Calculated properties

amorphous oxide of Ga and Zn in the atomic ratio 5:1, O atom (neighbours Ga at 1.78 Å (which has 4 O), Ga at 1.82 Å (4 O); 2.51 Å from the defect) at an O vacancy holding two H (charge +1; as unbonded H and H on metal; the missing O was bonded to 3 Ga; nearest metals Ga at 1.7 Å, Ga at 2.1 Å, Ga at 2.5 Å, Ga at 3.0 Å and Ga at 3.4 Å)
functional: r²SCAN
remark: a learned potential made the glass; this form is never the stable one in HSE06
one-third of the trace of the ¹⁷O hyperfine tensor: -10.5 MHz
principal value of A(¹⁷O) with the smallest magnitude: 2.7 MHz
¹⁷O HFC tensor principal value of intermediate magnitude: 3.3 MHz
¹⁷O hyperfine coupling Azz (largest-magnitude principal value): -37.6 MHz

pair of neutral C and Mn atoms in vacuum, lowest state found, referenced to the free atoms
functional: scalar-relativistic ωB97M-V
remark: not checked against measurements
interaction energy at a separation of 0.8 Å: 53.35 eV
interaction energy at a separation of 0.9 Å: 28.40 eV
interaction energy at a separation of 1 Å: 14.50 eV
interaction energy at a separation of 1.1 Å: 6.617 eV
interaction energy at a separation of 1.2 Å: 2.096 eV
interaction energy at a separation of 1.3 Å: -0.396 eV

organosilicate glass (SiCOH) with two methyl groups to three Si (modelled as Si27C18O45H54), reaction Si-CH3 + HCl → Si-Cl + CH4 of one molecule with one Si-CH3 bond, at one 1.84 Å bond picked for a low transition state, with the attacked Si bonded to 3 O and 1 C, and the leaving C to 3 H and 1 Si at angles of 109°, 112° and 112° to the bond, with the molecule beside it, before it reacts
functional: r²SCAN+rVV10
remark: the glass is a bond-switching model
QTAIM charge of the attacked Si center: 3.15 e
net atomic charge of the leaving C from Bader analysis: -0.79 e
net Bader charge on the reacting molecule's Cl: -0.44 e
partial charge (Bader) on the transferred H: 0.41 e

amorphous oxide of In and Zn in the atomic ratio 1:1, In atom (with a share of the trapped electrons; neighbours O at 2.07, 2.22, 2.23 and 2.27 Å; nearest metal Zn at 2.80 Å; 3.29 Å from the defect) at interstitial H (charge -1; as a hydroxyl; nearest metals In at 2.6 Å, In at 2.7 Å, In at 2.7 Å, Zn at 2.9 Å and Zn at 3.1 Å)
functional: r²SCAN
remark: a learned potential made the glass; metals trap two of the electrons, and in HSE06 such forms are almost never as stable as charge +1; includes a lasting rearrangement of the glass
sphere-projected s population difference for the same atom (defective minus defect-free): 0.07

4H-SiC (space group P63mc), C on Si's site next to interstitial H, 4H polytype, charge 0, spin 1/2, on the hexagonal site of Si, about Cs symmetry
functional: r²SCAN on HSE06 geometries
sum of C atomic spin populations: 0.71 electrons
sum of H atomic spin populations: 0.05 electrons
sum of Si atomic spin populations: 0.24 electrons

amorphous InGaZnO4 with a low mass density of 5.53 g cm⁻³, Zn atom (bonded to 5 O at 1.92 to 2.35 Å), defect-free, melt-quenched sample 3
functional: r²SCAN with semicore states
remark: such values missed their lab check; a learned potential made the glass
electric quadrupole interaction constant C_Q(⁶⁷Zn): 15.7 MHz

F adatom on clean Cu(111), 1.14 adsorbates per nm²
functional: r²SCAN+rVV10
remark: this method missed its lab check
adsorption energy (negative if bound): -4.05 eV
Ead referenced to 0.5 F2: -3.19 eV

Si (001) (2×1 phase, H-capped elsewhere), gain peak (mostly the Si-H stretch of SiH bonded to three Si) in the infrared difference spectrum (after less before, reacting groups only, field normal to the surface, 20 cm-1 line width) of the step Si2H6(g) → Si2H5* + H* (at the two atoms of one dimer (bare Si and bare Si)), simulation cell of 2.4 nm²
functional: r²SCAN+rVV10
remark: not checked against measurements; this method's intensities are noisy on Si and Ge, and weak ones by twofold or more; the product may have lower forms
IR intensity gained per cell (single-line equivalent at equal height): 11 km/mol

silver (Ag) (space group Fm-3m), free-standing (110) nanofilm (thickness 1.16 nm), 8 atomic layers thick, [1-10] transport direction, T = 300 K
functional: r²SCAN
remark: not checked against measurements
ballistic conductance normalised to width: 14.2 G₀/nm
ballistic conductance per unit area: 0.950 ×10¹⁵ S/m²
bulk-normalized ballistic conductance per area: 1.05
relative conductivity σ/σ_bulk (constant-τ approximation, same τ for both): 1.00

otherwise clean Ge(001)-2×1, reaction GeH2* → Ge* + H2(g) (elimination from an adsorbed fragment; the group's H leaves with one of its own H atoms) bridging the two atoms of one dimer (Ge and Ge), 2.56 nm² cell
functional: HSE06-D3(BJ)//r²SCAN+rVV10
remark: not checked against measurements; the surface rearranged as it relaxed
energy barrier: 1.10 eV
activation energy of the reverse reaction starting from the adsorbed products: 0.56 eV

gas-phase dissociation RuCpH(CO)2⁺ → RuH(CO)2 + Cp⁺
functional: ωB97M-V//ωB97X-D3(BJ)
remark: not checked against measurements
energy of dissociation at 0 K: 5.11 eV

amorphous 3:1:1 indium-gallium-zinc oxide, Zn atom (bonded to 5 O; 2.87 Å from the defect) at interstitial H (charge +1; as a hydroxyl; nearest metals Zn at 2.4 Å, Zn at 2.4 Å, In at 2.6 Å, Zn at 2.8 Å and Zn at 2.9 Å)
functional: LAK on r²SCAN geometries
remark: such values missed their lab check; a learned potential made the glass; the sign means little, as η is near 1
electric quadrupole interaction constant C_Q(⁶⁷Zn): -26.1 MHz

gaseous IrCp, name: (cyclopentadienyl)iridium
functional: ωB97M-V without VV10//ωB97X-D3(BJ)
molecular dipole moment: 0.77 D

β-Si3N4(0001) with 6.0 NH2 and 6.0 NH per nm², Hf atom (in Br3Hf; bonded to 3 Br, and to 4 N of the surface) of the adsorbed product of the step N-H* + HfBr4 → N-HfBr3* + HBr, coverage 0.67 per nm²
functional: PBEsol ΔSCF on r²SCAN+rVV10 geometries
remark: not checked against measurements; the product may have lower forms; less sure, as electrons probably drifted into a level that the hole pulls down; less sure for a transition metal in a compound
Hf 4f7/2 binding energy shift relative to Hf bonded to 4 Br in gas-phase HfBr4: -3.63 eV

lone As ad-atom directly on InAs(110), with no layer in between
functional: rev-vdW-DF2
remark: the same calculation in r2SCAN+rVV10 missed its lab check on barriers; probably depends on the cell's size
surface migration energy by the hopping mechanism, easiest direction: 0.633 eV

short-circuited Pt(001)/BaTiO3(001)/Pt(001) capacitor with a tetragonal P4mm film, 17 cation planes thick, ending in BaO, at -3% biaxial strain, fcc Pt strained to fit the film, single domain, planes counted from the interface that the polarization points away from
functional: r²SCAN+rVV10
remark: not checked against measurements; an interface reacted
PDOS of cation plane 13 at the Fermi level: 1.2e-06 per eV per cation
PDOS of cation plane 14 at the Fermi level: 0.00030 per eV per cation
PDOS of cation plane 15 at the Fermi level: 0.00012 per eV per cation
PDOS of cation plane 16 at the Fermi level: 0.0057 per eV per cation
PDOS of cation plane 17 at the Fermi level: 0.020 per eV per cation